DFT results

Tl2Np2O7 (C2/m) by DFT-r2SCAN → electron effective mass along [100] 1.6 m_0, electron m* (∥ b) 3.4 m_0